| Crystal | Space group | Case | Functional | Remark | Specific surface energy [J/m2] |
|---|---|---|---|---|---|
| RuMgLaSrO6 (010) surface | Pc | - | r2SCAN | - | 1.44 |
| AuSc2 (112) surface | Pnma | - | PBEsol | - | 1.51 |
| Cs2Hg3Se4 | Ibam | (031) surface | r2SCAN+rVV10 | perhaps lowered by a distortion | 0.29 |
| MgSrP2O7 (011) surface | P21/c | - | r2SCAN | - | 0.85 |
| SnHf (210) surface | P213 | - | r2SCAN | - | 1.29 |
| Al4Co5Mn (0001) surface | R-3m | - | r2SCAN | - | 2.50 |
| GaZnAgTe3 (100) surface | C2221 | - | r2SCAN+rVV10 | - | 0.50 |
| chalcopyrite CdGeAs2 | I-42d | (110) surface | r2SCAN | - | 0.57 |
| Ti11Li4O24 (001) surface | P1 | - | r2SCAN | may be polar | 1.07 |
| Zn5Se4S (11-20) surface | R3m | - | r2SCAN | - | 0.42 |
| InCu2Hf2 (211) surface | P42/mnm | - | r2SCAN | - | 1.95 |
| CaSc2O | R-3m | (01-15) surface | r2SCAN | - | 0.69 |
| CoNi2 | Immm | (110) surface | r2SCAN | - | 2.27 |
| Tl2ZnGeTe4 | I-42m | (100) surface | r2SCAN+rVV10 | - | 0.33 |
| PtGa3N20O56 (001) surface | C2 | - | r2SCAN+rVV10 | perhaps lowered by a distortion | 0.20 |
| Ga3Ni2La (11-21) surface | P6/mmm | treated as non-magnetic | r2SCAN | - | 1.30 |
| Ti3GaAl2 | P-3m1 | (10-13) surface | r2SCAN | perhaps lowered by a distortion | 1.59 |
| Hf5Ge3 (0001) surface | P63/mcm | - | PBEsol | - | 2.00 |
| PdZrAs (130) surface | Pmmn | - | r2SCAN | - | 1.52 |
| Sc7La8CaO24 (201) surface | P-1 | - | r2SCAN | - | 1.13 |
| beta-Ca2SiO4 (010) surface | P21/c | - | r2SCAN | - | 1.00 |
| In3Au3Ba (120) surface | Pmmn | - | r2SCAN | - | 0.69 |
| In5Co2Zr4 (10-3) surface | P2/m | - | r2SCAN | - | 1.42 |
| Bi2S2ICl (012) surface | Pmm2 | - | r2SCAN+D4 | - | 0.19 |
| IrLiO3 (010) surface | Cmcm | - | r2SCAN | - | 0.57 |
| In2AsS (101) surface | P4/mmm | - | r2SCAN | - | 0.41 |
| Ti2VO6 | P42/mnm | (100) surface | r2SCAN | - | 0.82 |
| Ga2GeTe (101) surface | I-42d | - | r2SCAN | may be polar | 0.70 |
| Ag4In3AlSe8O32 (10-1) surface | C2/m | - | r2SCAN | - | 0.40 |
| ThRhAl | P-62m | (20-21) surface | r2SCAN | - | 1.44 |
| TiScGe4 (104) surface | Amm2 | - | r2SCAN+rVV10 | - | 1.46 |
| Rh3Mg (121) surface | Imm2 | - | r2SCAN | - | 2.00 |